First-principles data

Within r²SCAN, ScPtCd in I4mm is found to have a ρ_calc of 10.54 g/cm3, an average nearest-neighbour interatomic distance of 2.802 Å, a lattice constant a of 3.500 Å, a c of 9.066 Å and a mean distance d_avg of the 10 nearest atoms from the Cd site of 2.953 Å.
Ag₃Al₅ intermetallic in Amm2 was studied in GGA-PBEsol, where its DOS within ~0.2 eV of E_F equals 0.327 states/eV per atom.
Within r²SCAN, ordered Rb₀.₅Na₀.₅AgTe in P3̄m1 is found to have a formation energy of -0.72 eV atom⁻¹.
ZrPd2Mg in Fm-3m was studied in LDA+SOC (remark: doubtful), where its mean Fermi speed equals 5.424 10⁵ m/s.
Within HSE, ordered Sn₀.₂Si₀.₈C in I4̄ is found to have a computed minimum vertical band gap of 2.996 eV.
Within rVV10, Hf₂H₄Se₃S in Cm (remark: doubtful) is found to have an effective mass of electrons of 0.51 m0.
Within PBEsol+DMFT, V6GaSb in Pm-3 is found to have a largest local d moment surviving at long times in the paramagnet of 0.362 Bohr magnetons, a maximum instantaneous local moment of a d shell of 1.925 Bohr magnetons and a quasiparticle mass enhancement 1/Z of 1.372.
ordered AlP₀.₆As₀.₄ in Imm2 was studied in PET-MAD-S 1.6+D3(BJ) (machine-learned potential), where its compression modulus equals 77 GPa.
ordered Hg₀.₂₅Zn₀.₇₅S in P4̄3m was studied in DFT-LDA (remark: doubtful), where its mean electronic dielectric constant ε_∞ equals 7.223 and its n_avg (long-wavelength limit, mean over directions) equals 2.688.
Within DD-RSH-CAM, the sodium silver bromide NaAg₄Br₅ in I4/mmm (-1.6% biaxial strain in the (001) plane) is found to have a computed band-gap energy of 3.25 eV.
Within PET-OMat-S (machine-learned potential), ordered Mg₀.₅Zn₀.₅S in Pna2₁ (+0.5% biaxial strain in the (001) plane) is found to have an E(ε) − E(0) of 0.365 meV per atom and a mean in-plane stress σ_∥ (positive = tensile) of 0.538 GPa.
Within r²SCAN+D3(BJ), Hf₂PtSe₃STe₂ in Cm is found to have an average nearest-neighbor distance around Hf (CN = 6) of 2.741 Å.